First-principles data

- orthorhombic Cs2As3 (Fmmm, #69): AFQMC on cohesion (against r2SCAN) correction by AFQMC to the cohesive energy 0.01 eV per atom
- alpha-TeO2 (P41212): AFQMC on cohesion (against r2SCAN) correction by AFQMC to the cohesive energy -0.05 eV per atom